DFT results

We ran DFT-LDA on PbBPO5 (P3121) and found that its calculated minimum direct energy gap is 4.522 eV. When CoPtPd2 (I-4m2) is calculated with EAM (force field), the arithmetic mean of the Voigt and Reuss shear moduli is 69.24 GPa, the Young's modulus E in the Hill approximation is 190.1 GPa, the single-crystal elastic constant C11 is 301.8 GPa, the single-crystal elastic constant C12 is 222.1 GPa, the single-crystal elastic constant C13 is 222.1 GPa and the single-crystal elastic constant C33 is 308.4 GPa.